First-principles data

Formula & System & Functional & Remark & Result \\
\hline
a-HfO2 (6.7 OH/nm²) & reaction O-[C6H15Si]* + Hf(NMe2)4 → O-Hf(NMe2)3* + [C6H15Si]NMe2 (Hf(NMe2)4 = tetrakis(dimethylamido)hafnium) at a full inhibitor layer of butyl(dimethylamino)dimethylsilane (bound by SiMe2(nBu)(NMe2) + H* → SiC6H15* + C2H7N; 2.5 per nm²), less one molecule per cell,, in-plane cell area 1.19 nm², pressure of the gas 10 Pa & transition-state theory on HSE06-D3(BJ)//r²SCAN+rVV10 & not checked against measurements; from a constrained structure, not a true saddle; one patch of a glass that a learned potential made; other bonds change too; with estimated vibrations & log10(r_net / s⁻¹) per site at 150 °C, competing reactions neglected -22.1; log10(r_net / s⁻¹) per site at 250 °C, competing reactions neglected -19.2; log10(r_net / s⁻¹) per site at 350 °C, competing reactions neglected -17.2 \\
bare Rh(111) & reaction Hf(NMe2)4 → Hf(NMe2)3* + NMe2* (Hf(NMe2)4 = tetrakis(dimethylamido)hafnium) at a full inhibitor layer of butanethiol (bound by BuSH → C4H9S* + ½ H2; 7.0 per nm²), less one molecule per cell,, 0.99 nm² cell, gas at 10 Pa & transition-state theory on rev-vdW-DF2//r²SCAN+rVV10 & not checked against measurements; a surface atom is drawn up, over an unknown barrier; from a constrained structure, not a true saddle; its electronic state is in doubt; r2SCAN+rVV10's magnetism here may be an artefact; the final products' energy is unknown; the reference layer relaxed to a lower form; with estimated vibrations & log10(r_net / s⁻¹) per site at 150 °C, competing reactions neglected -74.9; log10(r_net / s⁻¹) per site at 250 °C, competing reactions neglected -61.9; log10(r_net / s⁻¹) per site at 350 °C, competing reactions neglected -53.0 \\
a-SiO2 (4.1 OH/nm²) & reaction O-H* + AlH3(NMe3) → O-AlH2(NMe3)* + H2 (AlH3(NMe3) = trihydrido(trimethylamine)aluminium), in-plane cell area 1.45 nm², pressure of the gas 10 Pa & transition-state theory on rev-vdW-DF2//r²SCAN+rVV10 & this method missed its lab check on sticking probabilities; one patch of a glass that a learned potential made; the slab has a lower form & log10(r_net / s⁻¹) per site at 150 °C, competing reactions neglected 4.4; log10(r_net / s⁻¹) per site at 250 °C, competing reactions neglected 4.4; log10(r_net / s⁻¹) per site at 350 °C, competing reactions neglected 4.2; log10(r_net / s⁻¹) per site at 450 °C, competing reactions neglected 3.8 \\
W(110) (clean surface) & reaction C6H9* + H2O → BuCCH + OH* at a full inhibitor layer of 1-hexyne (bound by BuCCH → C6H9* + ½ H2; 5.4 per nm²), in-plane cell area 1.48 nm², pressure of the gas 10 Pa & transition-state theory on r²SCAN+rVV10 & this method missed its lab check on layers' densities and losses; the loss may only thin the layer; with estimated vibrations & log10(r_net / s⁻¹) per site at 150 °C, competing reactions neglected -32.1; log10(r_net / s⁻¹) per site at 250 °C, competing reactions neglected -22.0; log10(r_net / s⁻¹) per site at 350 °C, competing reactions neglected -15.9; log10(r_net / s⁻¹) per site at 450 °C, competing reactions neglected -12.5 \\
Co(0001) (clean surface) & reaction [C2H5O]* + MoCl5 → Cl* + [C2H5O]MoCl4* at a full inhibitor layer of ethanol (bound by EtOH → C2H5O* + ½ H2; 5.4 per nm²), less one molecule per cell,, in-plane cell area 1.47 nm², pressure of the gas 10 Pa & transition-state theory on optB88-vdW//r²SCAN+rVV10 & not checked against measurements; from a constrained structure, not a true saddle; its electronic state is in doubt; the product can fall back, so it assumes a further step that takes 1 s; the reference layer relaxed to a lower form; with estimated vibrations & log10(r_net / s⁻¹) per site at 250 °C, competing reactions neglected 0.9; log10(r_net / s⁻¹) per site at 400 °C, competing reactions neglected 3.1; log10(r_net / s⁻¹) per site at 550 °C, competing reactions neglected 2.6 \\
Ru(0001) (clean surface) & reaction HfCp(NMe2)3 → C11H22HfN3* + H* (by C-H scission; HfCp(NMe2)3 = (cyclopentadienyl)tris(dimethylamido)hafnium) at a full inhibitor layer of benzenethiol (bound by PhSH → C6H5S* + ½ H2; 1.9 per nm²), less one molecule per cell,, in-plane cell area 1.57 nm², pressure of the gas 10 Pa & transition-state theory on rev-vdW-DF2//r²SCAN+rVV10 & not checked against measurements; an unconfirmed saddle; assumes that the H is carried off; the inhibitors move aside, over an unknown barrier; with estimated vibrations & log10(r_net / s⁻¹) per site at 150 °C, competing reactions neglected 4.1; log10(r_net / s⁻¹) per site at 250 °C, competing reactions neglected 4.0; log10(r_net / s⁻¹) per site at 350 °C, competing reactions neglected 2.9 \\
Si0.5Ge0.5(100)-(2×1):H (1 H per dimer atom) & reaction MoF6 → MoF5* + F* (opening one of the surface's Si-Ge bonds), in-plane cell area 1.22 nm², pressure of the gas 10 Pa & transition-state theory on r²SCAN+rVV10 & this method missed its lab check on sticking probabilities; a spin crossing wasn't calculated; an electron probably moves on adsorption; from a constrained structure, not a true saddle; its electronic state is in doubt; one random arrangement of the alloy; the path was followed in a higher electronic state; the product can fall back, so it assumes a further step that takes 1 s; with estimated vibrations & log10(r_net / s⁻¹) per site at 150 °C, competing reactions neglected -6.9; log10(r_net / s⁻¹) per site at 250 °C, competing reactions neglected -8.1; log10(r_net / s⁻¹) per site at 350 °C, competing reactions neglected -8.8; log10(r_net / s⁻¹) per site at 450 °C, competing reactions neglected -9.4 \\
pristine TiN(100) & reaction Y(MeCp)3 → C18H20Y* + H* (by C-H scission, on the surface's metal atoms; Y(MeCp)3 = tris(methylcyclopentadienyl)yttrium), in-plane cell area 1.16 nm², pressure of the gas 10 Pa & transition-state theory on r²SCAN+rVV10 & this method missed its lab check on sticking probabilities; assumes that the H is carried off & log10(r_net / s⁻¹) per site at 150 °C, competing reactions neglected 1.0; log10(r_net / s⁻¹) per site at 250 °C, competing reactions neglected 0.6; log10(r_net / s⁻¹) per site at 350 °C, competing reactions neglected 0.4; log10(r_net / s⁻¹) per site at 450 °C, competing reactions neglected 0.2 \\